DFT results

Formula & Space group & Method & Result \\
\hline
InSr$_2$TeSe$_5$ & Cmc2$_1$ & r²SCAN+rVV10 & principal EFG component V$_{zz}$ at the In site -2.39 ×10²¹ V/m²; indium electric field gradient (EFG) asymmetry parameter 0.52; magnitude of the In quadrupole coupling constant 44.6 MHz; highest In NQR frequency 7.28 MHz; principal EFG component V$_{zz}$ at the Te site -56.0 ×10²¹ V/m²; tellurium electric field gradient (EFG) asymmetry parameter 0.06 \\
MoNbSi & P$\bar{6}$2m & r2SCAN & principal EFG component V$_{zz}$ at the Nb site 6.75 ×10²¹ V/m²; niobium electric field gradient (EFG) asymmetry parameter 0.30; magnitude of the Nb quadrupole coupling constant 52.2 MHz; highest Nb NQR frequency 8.64 MHz; principal EFG component V$_{zz}$ at the Mo site 4.31 ×10²¹ V/m²; molybdenum electric field gradient (EFG) asymmetry parameter 0.98 \\
PuRbO$_4$ & P2$_1$/c & r²SCAN+U & principal EFG component V$_{zz}$ at the Rb site -2.80 ×10²¹ V/m²; rubidium electric field gradient (EFG) asymmetry parameter 0.84; magnitude of the Rb quadrupole coupling constant 9.02 MHz; highest Rb NQR frequency 5.02 MHz \\
YLi$_2$AtO$_6$ & R$\bar{3}$ & r2SCAN & principal EFG component V$_{zz}$ at the Li site 0.172 ×10²¹ V/m²; lithium electric field gradient (EFG) asymmetry parameter 0.00; magnitude of the Li quadrupole coupling constant 0.167 MHz; highest Li NQR frequency 0.083 MHz; principal EFG component V$_{zz}$ at the Y site -7.48 ×10²¹ V/m²; yttrium electric field gradient (EFG) asymmetry parameter 0.00 \\
rhombohedral NiLaO$_3$ & - & r²SCAN+U & principal EFG component V$_{zz}$ at the La site 5.42 ×10²¹ V/m²; lanthanum electric field gradient (EFG) asymmetry parameter 0.00; magnitude of the La quadrupole coupling constant 27.0 MHz; highest La NQR frequency 5.79 MHz; principal EFG component V$_{zz}$ at the Ni site -0.34 ×10²¹ V/m²; nickel electric field gradient (EFG) asymmetry parameter 0.00 \\
Pd$_5$CaAs$_2$ & Immm & r2SCAN & principal EFG component V$_{zz}$ at the Ca site 0.94 ×10²¹ V/m²; calcium electric field gradient (EFG) asymmetry parameter 0.69; magnitude of the Ca quadrupole coupling constant 0.931 MHz; highest Ca NQR frequency 0.189 MHz; principal EFG component V$_{zz}$ at the As site 8.83 ×10²¹ V/m²; arsenic electric field gradient (EFG) asymmetry parameter 0.61 \\
CuAgK$_2$F$_6$ & Fm$\bar{3}$m & r²SCAN+U & principal EFG component V$_{zz}$ at the K site 0.00 ×10²¹ V/m²; principal EFG component V$_{zz}$ at the Ag site 0.162 ×10²¹ V/m²; silver electric field gradient (EFG) asymmetry parameter 0.00; principal EFG component V$_{zz}$ at the Cu site 0.036 ×10²¹ V/m²; copper electric field gradient (EFG) asymmetry parameter 0.00; magnitude of the Cu quadrupole coupling constant 0.192 MHz \\
Ga$_2$Ru$_3$Sc & P$\bar{3}$m1 & r2SCAN & principal EFG component V$_{zz}$ at the Sc site 0.44 ×10²¹ V/m²; scandium electric field gradient (EFG) asymmetry parameter 0.00; magnitude of the Sc quadrupole coupling constant 2.36 MHz; highest Sc NQR frequency 0.505 MHz; principal EFG component V$_{zz}$ at the Ga site -0.01 ×10²¹ V/m² \\
Ni$_2$TaP & Pnma & r2SCAN & principal EFG component V$_{zz}$ at the Ta site -4.87 ×10²¹ V/m²; tantalum electric field gradient (EFG) asymmetry parameter 0.45; magnitude of the Ta quadrupole coupling constant 373 MHz; highest Ta NQR frequency 78.2 MHz; principal EFG component V$_{zz}$ at the P site 2.70 ×10²¹ V/m²; phosphorus electric field gradient (EFG) asymmetry parameter 0.17 \\
ZnCoMn & P3m1 & r2SCAN & principal EFG component V$_{zz}$ at the Mn site 0.57 ×10²¹ V/m²; manganese electric field gradient (EFG) asymmetry parameter 0.00; magnitude of the Mn quadrupole coupling constant 4.51 MHz; highest Mn NQR frequency 1.35 MHz; principal EFG component V$_{zz}$ at the Co site 3.67 ×10²¹ V/m²; cobalt electric field gradient (EFG) asymmetry parameter 0.00 \\
Al$_2$Au$_{12}$Ca$_5$ & C2/m & r2SCAN & principal EFG component V$_{zz}$ at the Al site 0.87 ×10²¹ V/m²; aluminum electric field gradient (EFG) asymmetry parameter 0.28; magnitude of the Al quadrupole coupling constant 3.10 MHz; highest Al NQR frequency 0.916 MHz \\
TiMn$_3$O$_8$ & P6$_3$mc & r²SCAN+U & principal EFG component V$_{zz}$ at the Mn site -1.74 ×10²¹ V/m²; manganese electric field gradient (EFG) asymmetry parameter 0.98; magnitude of the Mn quadrupole coupling constant 13.9 MHz; highest Mn NQR frequency 3.68 MHz; principal EFG component V$_{zz}$ at the Ti site -1.76 ×10²¹ V/m²; titanium electric field gradient (EFG) asymmetry parameter 0.00 \\
Ca(BC$_4$N$_4$)$_2$·3H$_2$O & P$\bar{1}$ & r²SCAN+rVV10 & principal EFG component V$_{zz}$ at the Ca site 1.56 ×10²¹ V/m²; calcium electric field gradient (EFG) asymmetry parameter 0.94; magnitude of the Ca quadrupole coupling constant 1.54 MHz; highest Ca NQR frequency 0.298 MHz \\
NH4VO2(HPO4) & Pca21 & r²SCAN+rVV10 & principal EFG component V$_{zz}$ at the N site -0.40 ×10²¹ V/m²; nitrogen electric field gradient (EFG) asymmetry parameter 0.77; magnitude of the N quadrupole coupling constant 0.200 MHz; highest N NQR frequency 0.189 MHz; principal EFG component V$_{zz}$ at the V site -5.53 ×10²¹ V/m²; vanadium electric field gradient (EFG) asymmetry parameter 0.46 \\
MnZr$_5$Sb$_2$ & I4/mcm & r2SCAN & principal EFG component V$_{zz}$ at the Mn site 0.89 ×10²¹ V/m²; manganese electric field gradient (EFG) asymmetry parameter 0.00; magnitude of the Mn quadrupole coupling constant 7.12 MHz; highest Mn NQR frequency 2.14 MHz; principal EFG component V$_{zz}$ at the Sb site 11.7 ×10²¹ V/m²; antimony electric field gradient (EFG) asymmetry parameter 0.97 \\
Zr$_4$CoS$_8$ & C2/m & r2SCAN & principal EFG component V$_{zz}$ at the Co site 2.07 ×10²¹ V/m²; cobalt electric field gradient (EFG) asymmetry parameter 0.43; magnitude of the Co quadrupole coupling constant 21.0 MHz; highest Co NQR frequency 4.42 MHz \\
PtV$_6$Sb & Pm$\bar{3}$ & r2SCAN & principal EFG component V$_{zz}$ at the V site 3.31 ×10²¹ V/m²; vanadium electric field gradient (EFG) asymmetry parameter 0.03; magnitude of the V quadrupole coupling constant 4.17 MHz; highest V NQR frequency 0.893 MHz; principal EFG component V$_{zz}$ at the Sb site 0.96 ×10²¹ V/m²; antimony electric field gradient (EFG) asymmetry parameter 0.08 \\
Co$_2$Sc$_3$Si$_2$ & Pbcm & r2SCAN & principal EFG component V$_{zz}$ at the Co site 4.86 ×10²¹ V/m²; cobalt electric field gradient (EFG) asymmetry parameter 0.35; magnitude of the Co quadrupole coupling constant 49.4 MHz; highest Co NQR frequency 10.4 MHz \\
tin(II) carbonate & Pnma & r2SCAN & principal EFG component V$_{zz}$ at the Sn site -13.3 ×10²¹ V/m²; tin electric field gradient (EFG) asymmetry parameter 0.41; principal EFG component V$_{zz}$ at the C site 2.70 ×10²¹ V/m²; carbon electric field gradient (EFG) asymmetry parameter 0.59 \\
PbBaRb$_2$Br$_6$ & P2$_1$/c & r²SCAN+rVV10 & principal EFG component V$_{zz}$ at the Rb site -2.13 ×10²¹ V/m²; rubidium electric field gradient (EFG) asymmetry parameter 0.60; magnitude of the Rb quadrupole coupling constant 6.88 MHz; highest Rb NQR frequency 3.64 MHz; principal EFG component V$_{zz}$ at the Ba site 1.55 ×10²¹ V/m²; barium electric field gradient (EFG) asymmetry parameter 0.63 \\
Ag$_2$RbPS$_4$ & I$\bar{4}$2m & r²SCAN+rVV10 & principal EFG component V$_{zz}$ at the Rb site 0.47 ×10²¹ V/m²; rubidium electric field gradient (EFG) asymmetry parameter 0.00; magnitude of the Rb quadrupole coupling constant 1.53 MHz; highest Rb NQR frequency 0.763 MHz; principal EFG component V$_{zz}$ at the Ag site 8.31 ×10²¹ V/m²; silver electric field gradient (EFG) asymmetry parameter 0.00 \\
NiSr$_2$PoO$_6$ & C2/m & r²SCAN+U & principal EFG component V$_{zz}$ at the Sr site -4.19 ×10²¹ V/m²; strontium electric field gradient (EFG) asymmetry parameter 0.51; magnitude of the Sr quadrupole coupling constant 30.9 MHz; highest Sr NQR frequency 5.04 MHz; principal EFG component V$_{zz}$ at the Ni site 0.159 ×10²¹ V/m²; nickel electric field gradient (EFG) asymmetry parameter 0.57 \\
C9H9NO5S & P-1 & r²SCAN+rVV10 & principal EFG component V$_{zz}$ at the N site 2.55 ×10²¹ V/m²; nitrogen electric field gradient (EFG) asymmetry parameter 0.45; magnitude of the N quadrupole coupling constant 1.26 MHz; highest N NQR frequency 1.09 MHz; principal EFG component V$_{zz}$ at the S site 7.77 ×10²¹ V/m²; sulfur electric field gradient (EFG) asymmetry parameter 0.03 \\
In$_5$Zr$_2$Mg & Pbam & r2SCAN & principal EFG component V$_{zz}$ at the Mg site 1.09 ×10²¹ V/m²; magnesium electric field gradient (EFG) asymmetry parameter 0.25; magnitude of the Mg quadrupole coupling constant 5.27 MHz; highest Mg NQR frequency 1.56 MHz; principal EFG component V$_{zz}$ at the Zr site 0.49 ×10²¹ V/m²; zirconium electric field gradient (EFG) asymmetry parameter 0.98 \\
La2AgGa3Al4 & P-4m2 & r2SCAN & principal EFG component V$_{zz}$ at the La site -4.01 ×10²¹ V/m²; lanthanum electric field gradient (EFG) asymmetry parameter 0.73; magnitude of the La quadrupole coupling constant 20.0 MHz; highest La NQR frequency 4.04 MHz; principal EFG component V$_{zz}$ at the Ag site -8.43 ×10²¹ V/m²; silver electric field gradient (EFG) asymmetry parameter 0.00 \\
C$_{14}$H$_{12}$CuN$_4$O$_4$ & C2/c & r²SCAN+rVV10 & principal EFG component V$_{zz}$ at the Cu site 4.51 ×10²¹ V/m²; copper electric field gradient (EFG) asymmetry parameter 0.81; magnitude of the Cu quadrupole coupling constant 24.0 MHz; highest Cu NQR frequency 13.2 MHz \\
Ga$_2$Ni$_5$Mg & I4/mmm & r2SCAN & principal EFG component V$_{zz}$ at the Mg site 0.43 ×10²¹ V/m²; magnesium electric field gradient (EFG) asymmetry parameter 0.00; magnitude of the Mg quadrupole coupling constant 2.06 MHz; highest Mg NQR frequency 0.619 MHz; principal EFG component V$_{zz}$ at the Ga site -1.83 ×10²¹ V/m²; gallium electric field gradient (EFG) asymmetry parameter 0.00 \\
HgCuKCl$_5$ & C2/c & r²SCAN+U+rVV10 & principal EFG component V$_{zz}$ at the K site 1.20 ×10²¹ V/m²; potassium electric field gradient (EFG) asymmetry parameter 0.23; magnitude of the K quadrupole coupling constant 1.74 MHz; highest K NQR frequency 0.880 MHz; principal EFG component V$_{zz}$ at the Cu site -17.8 ×10²¹ V/m²; copper electric field gradient (EFG) asymmetry parameter 0.02 \\
Ba2ZnO2F2 & I4/mmm & r2SCAN & principal EFG component V$_{zz}$ at the Ba site -8.88 ×10²¹ V/m²; barium electric field gradient (EFG) asymmetry parameter 0.00; magnitude of the Ba quadrupole coupling constant 50.7 MHz; highest Ba NQR frequency 25.3 MHz; principal EFG component V$_{zz}$ at the Zn site 15.8 ×10²¹ V/m²; zinc electric field gradient (EFG) asymmetry parameter 0.00 \\
MnNa$_4$Cl$_6$F & I$\bar{4}$m2 & r²SCAN+U+rVV10 & principal EFG component V$_{zz}$ at the Na site 1.35 ×10²¹ V/m²; sodium electric field gradient (EFG) asymmetry parameter 0.55; magnitude of the Na quadrupole coupling constant 3.38 MHz; highest Na NQR frequency 1.78 MHz; principal EFG component V$_{zz}$ at the Mn site 6.07 ×10²¹ V/m²; manganese electric field gradient (EFG) asymmetry parameter 0.00 \\
Sc$_6$GeSb$_2$Te$_3$ & C2/m & r2SCAN & principal EFG component V$_{zz}$ at the Ge site -1.32 ×10²¹ V/m²; germanium electric field gradient (EFG) asymmetry parameter 0.63; magnitude of the Ge quadrupole coupling constant 6.25 MHz; highest Ge NQR frequency 1.01 MHz; principal EFG component V$_{zz}$ at the Sb site 0.77 ×10²¹ V/m²; antimony electric field gradient (EFG) asymmetry parameter 0.41 \\
AgPtLa$_3$ & C2/m & r2SCAN & principal EFG component V$_{zz}$ at the Ag site -11.1 ×10²¹ V/m²; silver electric field gradient (EFG) asymmetry parameter 0.59 \\